Simulation summary

PBEsol+SOC run on Ag3Ti [P6_3/mmc], (0001) in-plane biaxial strain of -1% finished: density of states within about 0.2 eV of the Fermi level = 1.068 states/eV per atom, largest spin moment on one atom = 0.607 μB, largest orbital moment on one atom, in size = 0.012 μB
vdW-DF-C09 run on NiLi [R-3m] finished: volume = 12.3 Å³/atom
r²SCAN run on Al2InSc2N5 [C2/m], (001) in-plane biaxial strain of +2%, no out-of-plane cell relaxation finished: mean distance to the nearest neighbour = 2.096 Å, shortest distance from N to its first shell of neighbours = 2.044 Å, longest distance from N to its first shell of neighbours = 2.406 Å
PBEsol+DMFT run on PdAs2 [C2/c] finished: largest lasting moment of a d shell in the paramagnet = 0.000 μB, largest instantaneous moment of a d shell = 0.759 μB
r²SCAN run on GaCoZnSc [F-43m] finished: density = 6.947 g/cm³, mean distance to the nearest neighbour = 2.647 Å, lattice constant a = 6.113 Å, mean distance from the Zn site to its 8 nearest neighbours = 2.647 Å
r²SCAN run on TaWMoAs3 [R3] finished: formation energy = -0.25 eV/atom
MACE-MPA-0 (machine-learned potential) run on InAuZr [F-43m] finished: lowest optical phonon at the zone centre (negative if imaginary) = 129.9 cm⁻¹
PBEsol run on SrGeS2 [R-3m] finished: volume = 23.1 Å³/atom
PBEsol run on FeCaO3 [Pm-3m], same cell size and shape as BaFeO3 (remark: without LO-TO splitting) finished: highest zone-center phonon = 455 cm-1
PET-MAD-S 1.6 (machine-learned potential) run on Zr3Mg [I4/mmm], (001) in-plane biaxial strain of +1.5%, no out-of-plane cell relaxation finished: lowest optical phonon at the zone centre (negative if imaginary) = 89.08 cm⁻¹
PET-OMAD-S (machine-learned potential) run on Al2Ti6As [P-62m] finished: formation energy = -0.47 eV/atom
LDA run on CuAu-type GaCuSe2 finished: formation energy = -0.45 eV/atom [measured: GaCuSe2 (I-42d): formation enthalpy = -316.6 kJ/mol, or -0.8203 eV/atom]
PET-OMat-S (machine-learned potential) run on Al3Zn2IrY3 [P-62m] finished: bulk modulus = 81 GPa
PET-MAD-S 1.6 (machine-learned potential) run on PbZnTi2 [P4/mmm] finished: bulk modulus = 99 GPa
M06-2X run on PdPtSe4 [P2_1/c], (001) in-plane biaxial strain of +4.5%, no out-of-plane cell relaxation finished: computed smallest direct gap = 3.800 eV
r²SCAN run on Cu2GeSe2Te [Imm2] finished: lattice constant a = 4.068 Å, lattice constant b = 11.94 Å, lattice constant c = 5.731 Å, density = 5.792 g/cm³, mean distance to the nearest neighbour = 2.426 Å